Computed values

At the HSE06 on r2SCAN geometries level, interstitial Ir in amorphous MgSiO3 (charge +1, Fermi level at mid-gap, mean over cells' lowest sites) (remark: not checked against measurements; a learned potential made the glass; the glass settled further in some cells) shows a solution energy relative to a free iridium atom of -2.65 eV.
At the DFT-r2SCAN level, the S_N-Li_Al complex in 2H-aluminum nitride (charge -1) shows a 3-atom average of the N net atomic charge (Bader) at 2.4 Å from the defect center of -2.34 e, a 3-atom average of the Al net atomic charge (Bader) at 2.8 Å from the defect center of 2.37 e, a Bader charge on a single Al atom at 2.9 Å from the defect centre of 2.40 e, a Bader charge on a single N atom at 3.0 Å from the defect centre of -2.39 e, a 2-atom average of the Al net atomic charge (Bader) at 3.1 Å from the defect center of 2.40 e and a 2-atom average of the Al net atomic charge (Bader) at 3.5 Å from the defect center of 2.40 e.
At the DFT-HSE06 level, the Sc_Zr-C_O complex in baddeleyite (zirconium dioxide) (charge +1, spin 1, on the O site with 3 Zr at a mean 2.09 Å, about C1 symmetry, nucleus: O with 4 Zr at 2.12 to 2.33 Å, 2.59 Å from the atom with the most spin) shows a ¹⁷O A_iso of -11.3 MHz, an electron–nuclear dipolar coupling constant T for ¹⁷O (A∥ = A_iso + 2T) of -2.75 MHz, a quadrupolar coupling constant χ of oxygen-17 of -0.95 MHz, an asymmetry parameter of the electric-field-gradient (EFG) tensor of 0.47, a spin density integrated over the atom's Voronoi cell of 0.039 electrons and a s-projected spin magnetization within the atom's PAW sphere of 0.003 electrons.
At the r2SCAN+rVV10 level, La/P co-doped tetragonal HfO2 (P42/nmc) with 3.12% La and 3.12% P on the cation sites (stress-free, one quasi-random Hf30LaPO64 cell) (remark: the tetragonal cell is distorted, and is tetragonal only on average) shows an effective coordination number of oxygen of 3.1 and a mean bond length around O of 2.098 Å.
According to DD-PBE0 on r2SCAN geometries, an interstitial Zn atom in hydrogenated amorphous silicon containing 10 at.% hydrogen (charge 0, mean over cells' lowest sites) (remark: not checked against measurements; a learned potential made the glass; the glass settled further in some cells) has a solution energy relative to a free zinc atom of -1.19 eV.
At the r2SCAN+rVV10//rev-vdW-DF2 level, Al(CH3)3_ad on the IrAl(110) facet terminated by both Al and Ir and already bearing PF3 at a surface density of 2.9 nm⁻² (1.02 nm² cell) (remark: the same calculation in rev-vdW-DF2 missed its lab check on clean surfaces; a bond is so stretched that an adsorbate may be little more than its pieces; an adsorbed state may be short-lived) shows an Ead (negative = bound) of -1.75 eV and a coverage-induced change in adsorption energy from the clean surface (positive if weaker) of 0.32 eV.
According to r2SCAN+rVV10, the band of the rock of CH3 bonded to Si (the higher in wavenumber of 2 such; 4 modes per cell) at the reacting site after the step O-H* + SiMe3(NC4H8) → O-SiMe2(NC4H8)* + CH4 on α-cristobalite SiO2(101) with 4.9 single silanols per nm² (1.6 nm² cell) (remark: such values missed their lab check in r2SCAN+rVV10; the product may have lower forms) has an intensity-weighted harmonic frequency ΣI_iω_i/ΣI_i of 849 1/cm.
At the r2SCAN ΔSCF on r2SCAN+rVV10 geometries level, an N atom (bonded to 2 C and Hf; one of 2 alike) of intact adsorbed Hf(NEtMe)4 on clean Ir(111) (coverage 0.63 per nm²) (remark: not checked against measurements) shows a core-level N 1s binding-energy shift (relative to N bonded to 2 C and Hf in gaseous Hf(NEtMe)4, after adding the adsorbate-free surface's work function) of 0.03 eV, an initial-state part of the N 1s shift (relative to N bonded to 2 C and Hf in gaseous Hf(NEtMe)4, after adding the adsorbate-free surface's work function) of 1.71 eV and a final-state (screening) part of the N 1s shift (relative to N bonded to 2 C and Hf in gaseous Hf(NEtMe)4, after adding the adsorbate-free surface's work function) of -1.68 eV.
At the r2SCAN ΔSCF on r2SCAN+rVV10 geometries level, a C atom (in C8H24N4Ta; bonded to 3 H and N; one of 8 alike) of the adsorbed product of the step O-H* + Ta(NMe2)5 → O-Ta(NMe2)4* + HNMe2 on hydroxylated (-111) face of monoclinic-phase HfO2 bearing 2.3 terminal and 2.3 bridging OH groups per square nanometer (coverage 0.76 per nm²) (remark: not checked against measurements; the product may have lower forms) shows a shift of the C 1s binding energy relative to C bonded to 3 H and N in gaseous Ta(NMe2)5 of 0.05 eV, an initial-state part of the C 1s shift (relative to C bonded to 3 H and N in gaseous Ta(NMe2)5) of 0.84 eV and a final-state (screening) part of the C 1s shift (relative to C bonded to 3 H and N in gaseous Ta(NMe2)5) of -0.79 eV.
At the rev-vdW-DF2 level, the reaction AlH2(dmap)* → AlH2* + dmap* on Al/Cu-terminated η2-CuAl(001) (axes b < c < a) (dmap: 1-dimethylamino-2-propoxide) shows an Al-O separation at the saddle point for the dissociating bond of 2.92 Å, a magnitude of the TS imaginary frequency with the slab atoms held fixed of 136 1/cm, a net adsorbate charge at the transition state from Bader analysis of -1.36 e and a ZPVE correction to the forward barrier height of -0.10 eV.
According to DFT-r2SCAN, Ga diffusion by exchange with a vacancy in tantalum mononitride in P-6m2, #187 (on N's site, paired with a vacancy of N) (remark: this method missed its lab check; may not be converged with the cell's size) has an activation energy for diffusion with a frozen-in vacancy concentration of 3.39 eV.
According to harmonic transition-state theory on rev-vdW-DF2, SiH3SiH2(ads) → SiH3(ads) + SiH2(ads) on Mo3Si(110) (Si termination, Si precoverage 14.8 nm⁻²) (1.35 nm² cell) (remark: this method missed its lab check on clean surfaces' barriers; the surface itself rearranges; an adsorbed state may be short-lived; the layer has a lower arrangement that the search missed) has a log10(k_rev/s⁻¹) at 300 °C, per site at unit coverages of -0.1.
According to LC-ωPBE-D3(BJ)/SMD//B3LYP-D4, B–N bond rupture of B(NH2)2–NHB(NH2)2, a boron nitride cluster model, by water-solvated HF with H3O⁺ (3 further explicit waters, etchant at 1 mol/L, its parts already together, associative path) (remark: this method missed its lab check; probably overstates the barrier, as another protonated group would leave first) has a Gibbs free energy barrier at 25 °C (largest rise from the reactants or any preceding minimum) of 82.9 kJ mol⁻¹ and a log10 of the pseudo-first-order Eyring rate constant per bond in s⁻¹ at 25 °C and 1 mol/L preassociated etchant of -1.7.
At the DFT-r2SCAN level, an O atom (bonded to 3 In and 1 Zn; 3.41 Å from the defect) at an O vacancy with one H 2.0 Å away (charge -1; as H on metal; the missing O was bonded to 1 In and 2 Ga; the metals nearest to the vacant site are In at 1.5 Å, Ga at 2.0 Å, Ga at 2.6 Å, Zn at 3.3 Å and Ga at 3.4 Å) in amorphous multicomponent oxide with In, Ga and Zn cations in a mole ratio of 2:3:1 (remark: not checked against measurements; a learned potential made the glass; it may ionize in a larger cell; metals trap two of the electrons, and in HSE06 such forms are almost never as stable as charge +1; without the cell's charged background, about 0.2 eV higher per unit of positive charge; with the core hole its sign may differ) shows an initial-state chemical shift of the O 1s binding energy from its mean in the defect-free film of 0.18 eV and an initial-state O 1s core-level binding energy shift relative to the same atom in the defect-free structure of -0.38 eV.
According to HSE06 on r2SCAN geometries, an In atom (bonded to 5 O; 3.82 Å from the defect) at interstitial H (charge -1; as H on metal; nearest metals In at 1.8 Å, In at 2.0 Å, Ga at 2.8 Å, Ga at 2.8 Å and In at 3.2 Å) in amorphous In-Ga-O with In:Ga = 1:5 (remark: such values missed their lab check, which had only other elements; a learned potential made the glass; usually not the lowest form at this charge; includes a lasting rearrangement of the glass) has an indium-115 quadrupolar coupling C_Q of 85 MHz.
According to LAK on r2SCAN geometries, a Ga atom (bonded to 4 O; 3.17 Å from the defect) at an O vacancy holding one H (charge -1; as H on metal; the missing O was bonded to 2 Ga and 1 Zn; nearest metals Ga at 1.4 Å, Ga at 2.1 Å, Zn at 2.6 Å, Ga at 2.9 Å and Ga at 3.1 Å) in amorphous multicomponent oxide with In, Ga and Zn cations in a mole ratio of 1:2:1 (remark: such values missed their lab check; a learned potential made the glass; it may ionize in a larger cell; metals trap two of the electrons, and in HSE06 such forms are almost never as stable as charge +1) has a gallium-71 quadrupolar coupling C_Q of 22.1 MHz.
At the rev-vdW-DF2 level, the band of the symmetric Si-C stretch of CH3 bonded to Si (one mode per cell) at the reacting site after the step SiMe3(NMe2) → SiMe3* + NMe2* on GaN(10-10), clean surface (1.0 nm² cell) (remark: not checked against measurements; the product may have lower forms) shows a surface-normal component of the infrared intensity per cell of 4.6 km/mol.
At the r2SCAN with a full core hole level, an O atom (neighbours Zn at 1.91 Å (which has 4 O), Zn at 1.95 Å (4 O), Zn at 2.00 Å (4 O), Ga at 2.08 Å (5 O)) in amorphous Ga-Zn oxide (Ga:Zn = 1:5) (defect-free, quenched sample 1, 1 eV broadening, energy scale calibrated to ZnO's measured peak) (remark: not checked against measurements; a learned potential made the glass) shows an O K-edge absorption cross section at the 1st of 2 peaks of 1.13 Mb and an O K-edge XANES peak height (absolute cross section, 2nd of 2 peaks) of 0.92 Mb.
According to DLPNO-CCSD(T)/CBS//B3LYP-D4 plus ωB97M-V/SMD solvation, the aqueous cleavage of the Si-Si bond of SiH(SiH3)2-SiH3 (a cluster model of silicon) by F⁻ (3 further explicit waters, etchant at 1 mol/L, associative path) (remark: this method missed its lab check; no saddle was found, so a constrained structure stands in for it; in ωB97M-V/SMD it lies below a neighboring minimum, so is no barrier from that side) has a first transition-state free energy referenced to the reactants at infinite separation (silicon–fluorine bond formation, 25 °C) of 67.8 kJ mol⁻¹ and a Gibbs free energy of TS2 (Si–Si bond cleavage) relative to the separated reactants at 25 °C of 114.7 kJ mol⁻¹.
At the DFT-r2SCAN level, a Nb_Al center in InAl7N8 in Cm, #8 (an ordered alloy, on the 4b site with 4 N neighbours at a mean 1.90 Å) shows a shortest Nb–N separation, defect charge +1 of 1.99 Å, a magnitude of the Nb displacement from its lattice site for defect charge +1 of 0.13 Å, a shortest Nb–N separation, defect charge 0 of 2.08 Å and a magnitude of the Nb displacement from its lattice site for defect charge 0 of 0.25 Å.
At the ωB97M-V/C-PCM//B3LYP-D4 level, aqueous-phase scission of the molybdenum–oxygen bond in MoO2(OH)-OMoO2OH (a molecular model for MoO3) by H3PO4 (4 further explicit waters, etchant at 1 mol/L, a path on which the metal first binds the new group) (remark: this method missed its lab check; the change with temperature is unreliable; the metal has fewer neighbors than in many solids, so may react far more easily than its film; the metal may hold too few waters; ωB97M-V's barriers on metals are below measured ones; forms with a further bridge, which can be much lower, were left out) shows a decadic logarithm of the Eyring–Polanyi rate per bond in s⁻¹ at 80 °C with etchant at 1 mol dm⁻³ of 4.2 and a decadic logarithm of the Eyring–Polanyi rate per bond in s⁻¹ at 160 °C with etchant at 1 mol dm⁻³ of 5.7.
According to r2SCAN+rVV10, GaN:Li,Ta (8.33 and 8.33 cat%, respectively), layered hexagonal structure with the layers fixed flat (stress-free, one quasi-random Ga40Li4Ta4N48 cell) (remark: not checked against measurements) has a ΔE vs. wurtzite (B4) of 263.0 meV per formula unit.
At the r2SCAN+rVV10 level, P42/nmc-phase ZrO2 whose cation sites are 6.25% V and whose anion sites are 3.12% N (stress-free, one quasi-random Zr30V2O62N2 cell) shows a Bader charge of V (average) of 2.23 e, a Bader charge of Zr (average) of 2.69 e, a Bader charge of O (average) of -1.33 e and a Bader charge of N (average) of -1.35 e.
At the LAK on r2SCAN geometries level, a Ga atom (neighbours O at 1.85, 1.90 and 1.92 Å; H at 1.53 Å; nearest metal Zn at 2.90 Å; 1.53 Å from the defect) at an O vacancy holding two H (charge +2; as one H on metal and a hydroxyl; the missing O was bonded to 3 Ga; nearest metals Ga at 1.6 Å, Ga at 2.6 Å, Ga at 3.0 Å, Ga at 3.3 Å and Ga at 3.3 Å) in amorphous Ga-Zn-O with Ga:Zn = 5:1 (remark: such values missed their lab check; a learned potential made the glass) shows a gallium-71 quadrupolar coupling C_Q of -33.3 MHz and an EFG tensor asymmetry of 0.55.